Calculated properties

At the DFT-r2SCAN level, Y3ONS2 (C2/m) shows a shear modulus of elasticity of 52 GPa and an elastic modulus (E) of 131 GPa.
At the r2SCAN+rVV10 level, CsBaGaSnTe4 (P21/c) shows a shear modulus of elasticity of 9 GPa and an elastic modulus (E) of 24 GPa.
At the DFT-r2SCAN level, MgCo6GaGe5 (P-6m2) shows a shear modulus of elasticity of 86 GPa and an elastic modulus (E) of 215 GPa.
At the DFT-r2SCAN level, HgBe4Te4Se (R3m) shows a shear modulus of elasticity of 34 GPa and an elastic modulus (E) of 85 GPa.